First-principles data

compound  space group  functional  result  expt.
CsScCl3  P6_3/mmc  DFT-PBE  density ρ 3.110 g/cm³; mean nearest-neighbour (NN) spacing 2.834 Å; a-axis length 7.645 Å; lattice constant c 5.996 Å; ⟨d_NN⟩ (Sc site, 8-fold coordination) 2.699 Å  a = 7.35, c = 6.045 Å (2H hexagonal perovskite (CsNiCl3 type))
CsO3Cl  P2_1/m  DFT-PBEsol  density ρ 3.257 g/cm³; mean nearest-neighbour (NN) spacing 1.823 Å; a-axis length 5.175 Å; unit cell dimension b 5.971 Å; conventional unit cell angle β 108.5 degrees; ⟨d_NN⟩ (Cs site, 9-fold coordination) 3.203 Å  CsO3Cl (R3m): density 3.626 g/cm³ (293 K)
MgSiP2  Pna2_1  DFT-PBE  density ρ 2.232 g/cm³; mean nearest-neighbour (NN) spacing 2.325 Å; a-axis length 6.611 Å; unit cell dimension b 8.073 Å; lattice constant c 6.377 Å; ⟨d_NN⟩ (P site, 2-fold coordination) 2.266 Å  MgSiP2 (chalcopyrite, I-42d): density 2.3 g/cm³ (298 K, X-ray)
ordered VGe0.5Sn0.5  P3m1  DFT-PBEsol  density ρ 6.494 g/cm³; mean nearest-neighbour (NN) spacing 2.525 Å; a-axis length 4.019 Å; lattice constant c 5.359 Å; ⟨d_NN⟩ (V site, 4-fold coordination) 2.587 Å  -